When the unimolecular decomposition of CH2ClCH2Cl(g) to CH2ClCH2(g) and Cl(g) (parent molecule: 1,2-dichloroethane) is calculated with CCSD(T)//ωB97X-D3(BJ) (remark: not checked against measurements), the BDE(0 K) is 3.53 eV.
We ran r2SCAN on HSE06 geometries on Ga on the Zn site paired with the O self-interstitial in Ga1 In1 O4 Zn1 (space group P2/m, No. 10) (Ga and Zn ordered in rows, charge 0, spin 1/2, about C1 symmetry, nucleus: Ga with 5 O at 1.88 to 1.92 Å, part of the defect, 1.88 Å from the atom with the most spin) (remark: this charge is never the stable one) and found that its ⁶⁹Ga nuclear quadrupole coupling eQV_zz/h is 23.7 MHz and its integrated spin magnetization in the atom's Voronoi volume is -0.008 electrons.
When an O atom (bonded to 1 Ga and 3 Zn at 1.81 to 2.05 Å) in amorphous mixed oxide of indium, gallium and zinc in the atomic proportions 1:1:4 (defect-free, melt-quenched sample 2) is calculated with r²SCAN (remark: such values missed their lab check; a learned potential made the glass), the ¹⁷O C_Q is -1.75 MHz and the asymmetry parameter of the nuclear quadrupole interaction is 0.79.
We ran ωB97M-V/SMD//B3LYP-D4 on NH3-facilitated water attack on cluster-modeled InAs (In(OH)2(H2O)-AsH2) with In-As bond rupture in an aqueous medium (extra explicit waters: 3, etchant: 1 M, path: new group binds to the metal first) (remark: this method missed its lab check; the change with temperature is unreliable; the metal has fewer neighbors than in many solids, so may react far more easily than its film; the metal may hold too few waters; ωB97M-V's barriers on metals are below measured ones) and found that its activation free energy at 80 °C (largest rise from the reactants or any earlier minimum) is 110.8 kJ mol⁻¹ and its log10 of the reaction rate per bond in 1/s from the Eyring equation at 80 °C with 1 M etchant is -3.5.
When thermal ALD of NiAl on Al/Ni-terminated NiAl(110) from Ni(acac)2, then Al(CH3)2Cl, then H2 (doses: 10 Pa for 2 s then 100 Pa for 10 s then 100 Pa for 10 s, with 5 s purges, acac: acetylacetonate) is calculated with a mean-field microkinetic model on rev-vdW-DF2 (worse than guessing on published processes) (remark: this model missed its lab check; the model has no sink for the precursor's carbon, so any that stays limits growth; saturation is unsure, as dense layers rebuild the surface; self-limited growth, off the film's composition, with solid Al2O3 favoured), the net GPC (Al, 300 °C) is 0.24 atoms/nm², the net GPC (Ni, 300 °C) is 0.15 atoms/nm², the net GPC (Al, 400 °C) is 0.74 atoms/nm² and the net GPC (Ni, 400 °C) is 0.43 atoms/nm².
When As on In's site in InAl7N8 (space group Cm) (an ordered alloy) is calculated with HSE06, the shortest As–N bond length, q = +2 is 1.80 Å, the As displacement from the ideal lattice site, charge state +2 is 0.03 Å, the shortest As–N bond length, q = 0 is 1.90 Å and the As displacement from the ideal lattice site, charge state 0 is 0.02 Å.
When a Zn atom (bonded to 4 O at 1.90 to 2.12 Å) in amorphous mixed oxide of indium, gallium and zinc in the atomic proportions 2:1:2 (defect-free, melt-quenched sample 4) is calculated with r²SCAN (remark: such values missed their lab check; a learned potential made the glass), the ⁶⁷Zn quadrupolar coupling constant C_Q is 22.0 MHz and the asymmetry parameter of the nuclear quadrupole interaction is 0.35.
We ran PBEsol on substitutional Mo solute on the Ru site at the core of a basal-slip ⟨a⟩ edge dislocation in Ru (space group P63/mmc, No. 194) (b = 1/3⟨11-20⟩, line direction ⟨1-100⟩, slip plane (0001), one defect per 9.3 Å of dislocation line) and found that its distance between Mo and its closest neighboring atom in the bulk is 2.64 Å and its net charge on the molybdenum atom from Löwdin population analysis, in the bulk is 0.18 e.
When substitutional N on the O site in bixbyite In2O3 (space group Ia-3, No. 206) (net charge +3, 2 unpaired e⁻, N relaxes away from the ideal site, no scattering by free electrons or holes) is calculated with PBEsol (partly with r2SCAN force constants) + T-matrix and Boltzmann transport (remark: the same calculation in r2SCAN missed its lab check on dopants that give free carriers; the defect's scattering is probably a little low; leaves out scattering by the defect's spin or reorientation; rough, as an atom is too loosely held to be harmonic), the threshold defect concentration (10% decrease in lattice thermal conductivity κ_lat, 300 K) is 8.4e+18 per cm³ and the threshold defect concentration (50% decrease in lattice thermal conductivity κ_lat, 300 K) is 1.7e+20 per cm³.
We ran transition-state theory on HSE06-D3(BJ)//r2SCAN+rVV10 on the reaction O-H* + MoCl5 → O-MoCl4* + HCl at a full inhibitor layer of benzotriazole (bound by benzotriazole + OH* → C6H4N3* + H2O; 3.6 per nm²), less one molecule per cell, on amorphous Al2O3 with 7.2×10¹⁴ OH/cm² (1.11 nm² supercell, gas pressure 10 Pa) (remark: not checked against measurements; from a constrained structure, not a true saddle; one patch of a glass that a learned potential made; the slab has a lower form; the true top may be higher; with estimated vibrations) and found that its Arrhenius activation energy of the reaction from the adsorbed state at 400 °C is 1.07 eV, its decadic logarithm of the rate coefficient in s⁻¹ for reaction out of the adsorbed state at 400 °C is 4.6 and its log10 of the fraction of impinging molecules that react at 400 °C is -3.1.
We ran harmonic transition-state theory on rev-vdW-DF2 on the step H2O* + Cl* → HCl* + OH* on Al3Ti(110) with Al termination (remark: this method missed its lab check on barriers; a lower minimum lies just before the saddle) and found that its log10 of the forward rate constant in s⁻¹ at 200 °C, per site at unit coverages is 7.7, its log10 of the forward rate constant in s⁻¹ at 300 °C, per site at unit coverages is 8.4 and its log10 of the forward rate constant in s⁻¹ at 400 °C, per site at unit coverages is 8.9.
We ran r²SCAN on F on O's site next to interstitial F in alpha-quartz SiO2 (space group P3221) (charge 0, C1 symmetry, local vibrational mode: the highest of 2, mainly a stretch of Si-F, in a phonon gap) (remark: its lab check passed, but had no case like this) and found that its harmonic vibrational wavenumber is 937 1/cm and its harmonic wavenumber for ²⁸Si → ³⁰Si substitution at a site 1.58 Å from the F atom of the defect is 927 1/cm.
When a surface Al atom (bonded to 3 N, and to C of the adsorbate; 0.1 Å above the adsorbate-free surface's top heavy atom; one of 2 alike) beside reacted InMe3 (split into CH3In (on N) and 2 × CH3 (on Al)) on clean AlN(10-10) (coverage 1.08 × 10¹⁴ cm⁻²) is calculated with PBEsol ΔSCF on r2SCAN+rVV10 geometries (remark: its lab check passed, but had no case like this; other products may be lower), the aluminum 2p3/2 core-electron binding energy shift (ΔCEBE) from the same level in the substrate is 0.01 eV.
When a Pca2_1 ZrO2 (001) slab in vacuum (6 cation layers) (c as the polar axis, each termination takes up 1 NH3 per cell of area 27 Å², terminations named for their as-cleaved polarity) is calculated with r2SCAN+rVV10 (remark: not checked against measurements; the film left that phase as it relaxed, and what it became depends on the search), the average cation Bader charge in cation layer 1 (counted from the positive polar surface) is 2.59 e, the average cation Bader charge in cation layer 2 (counted from the positive polar surface) is 2.66 e, the average cation Bader charge in cation layer 3 (counted from the positive polar surface) is 2.67 e, the average cation Bader charge in cation layer 4 (counted from the positive polar surface) is 2.67 e, the average cation Bader charge in cation layer 5 (counted from the positive polar surface) is 2.66 e and the average cation Bader charge in cation layer 6 (counted from the positive polar surface) is 2.59 e.
We ran transition-state theory on ωB97M-V//r2SCAN+rVV10 on the reaction O-Hf(NMe2)3* + H2O → O-Hf(NMe2)2(OH)* + HNMe2 (co-reactant's ligand exchange; following O-H* + Hf(NMe2)4 → O-Hf(NMe2)3* + HNMe2; the grafted Hf is bonded to one O and one OH of the surface) on a-HfO2 surface, OH coverage 6.7 nm⁻² (1.19 nm² simulation cell) (remark: r2SCAN+rVV10 missed its lab check on barriers; a barrierless path may exist; one patch of a glass that a learned potential made; the barrier may be largely the molecule's release from another site) and found that its log10 of the rate constant in s⁻¹ from the adsorbed state at 100 °C is 8.5, its log10 of the rate constant in s⁻¹ from the adsorbed state at 200 °C is 9.4, its log10 of the rate constant in s⁻¹ from the adsorbed state at 300 °C is 10.0 and its log10 of the rate constant in s⁻¹ from the adsorbed state at 400 °C is 10.4.
We ran RPBE on rescaled rev-vdW-DF2 geometries on substitutional Sb at a site 2.2 Å below the Nb(110) surface (remark: the same calculation in rev-vdW-DF2 missed its lab check on pure metals) and found that its E_form(Sb_Nb) with respect to SbH3(g) − 3/2 H2(g) and solid Nb is -1.25 eV and its ΔE_seg (this site minus the equivalent site at 4.6 Å depth) is 0.51 eV.